Computed values

formula & symmetry & case & theory & remark & ²⁹Si isotropic hyperfine coupling constant [MHz] & anisotropic HF interaction constant b for ²⁹Si (defined by A∥ = a + 2b) [MHz] \\
\hline
4H-SiC & P63mc & As on Si's site next to Cl on C's site, 4H polytype, charge +1, spin 1/2, on the hexagonal site of C and the hexagonal site of Si, about Cs symmetry, nucleus: Si with 4 C at 1.89 to 1.90 Å, 2.65 Å from the atom with the most spin & PBEsol on HSE06 geometries & the isotropic part lacks core polarization & -0.88 & -1.47 \\
diamond cubic Si & Fd-3m & Au on Si's site next to interstitial Fe, charge +1, spin 1, about Cs symmetry, nucleus: Si with 4 Si at 2.35 to 2.36 Å, 4.94 Å from the atom with the most spin & r²SCAN on HSE06 geometries & may be spin-contaminated; the isotropic part lacks core polarization & 9.55 & 1.29 \\
zircon (ZrSiO₄) & - & F incorporated on the O sublattice neighboring N incorporated on the O sublattice, charge +1, spin 1/2, about Cs symmetry, nucleus: Si with 3 O at 1.62 to 1.63 Å and 1 N at 1.74 Å, 1.74 Å from the atom with the most spin & r²SCAN on HSE06 geometries & the isotropic part lacks core polarization & 35.4 & 0.93 \\
HfSiO₄ & I4₁/amd & Al incorporated on the Si sublattice neighboring Ti incorporated on the Hf sublattice, charge +2, spin 3/2, about C1 symmetry, nucleus: Si with 4 O at 1.60 to 1.66 Å, 3.52 Å from the atom with the most spin & DD-PBE0 on HSE06 geometries & the isotropic part lacks core polarization & 12.5 & -0.26 \\
α-quartz SiO2 & P3221 & S on O's site next to interstitial F, charge 0, spin 1/2, about C1 symmetry, nucleus: Si with 3 O at 1.60 to 1.61 Å and 1 S at 2.09 Å, 2.09 Å from the atom with the most spin & hybrid DFT (HSE06) & the isotropic part lacks core polarization & 27.4 & -0.58 \\
zinc-blende SiGe & F-43m & Cd on Si's site, an ordered alloy, charge 0, spin 1, about C3v symmetry, nucleus: Si with 4 Ge at 2.36 to 2.41 Å, 2.36 Å from the atom with the most spin, mean of 3 alike & PBEsol on HSE06 geometries & the ground state is unsure; probably depends on the cell's size; the isotropic part lacks core polarization & 1.77 & -0.61 \\
monoclinic HfO2 & P21/c & Si on Hf's site next to Ti on Hf's site, charge +1, spin 1/2, about C1 symmetry, nucleus: Si with 5 O at 1.70 to 1.88 Å, part of the defect, 1.77 Å from the atom with the most spin & PBEsol on HSE06 geometries & a lower, rearranged state exists; the isotropic part lacks core polarization & 15.1 & -0.52 \\
β-Si₃N₄ & - & Cd incorporated on the Si sublattice, charge -1, spin 1/2, about Cs symmetry, nucleus: Si with 4 N at 1.64 to 1.77 Å, 3.61 Å from the atom with the most spin, mean of 2 alike & PBEsol on HSE06 geometries & the isotropic part lacks core polarization & 3.29 & -0.29 \\
sinoite (Si₂N₂O) & - & B incorporated on the Si sublattice neighboring a N-on-O antisite, charge +1, spin 1/2, about C1 symmetry, nucleus: Si with 1 O at 1.60 Å and 3 N at 1.69 to 1.83 Å, 2.74 Å from the atom with the most spin & PBEsol on HSE06 geometries & the isotropic part lacks core polarization & -29.9 & -3.58 \\
cubic diamond (C) & - & substitutional Mg impurity neighboring a substitutional Si impurity, charge -1, spin 1/2, about Cs symmetry, nucleus: Si with 4 C at 1.83 to 1.94 Å and 1 Mg at 2.22 Å, part of the defect, 1.94 Å from the atom with the most spin & hybrid DFT (HSE06) & the isotropic part lacks core polarization & -1.25 & -3.37 \\
α-Al2O3 & R-3c & C on Al's site next to Si on Al's site, charge -1, spin 1/2, about C1 symmetry, nucleus: Si with 3 O at 1.61 to 1.63 Å and 1 C at 1.79 Å, part of the defect, 1.79 Å from the atom with the most spin & DD-PBE0 on HSE06 geometries & the isotropic part lacks core polarization & 9.41 & -2.96 \\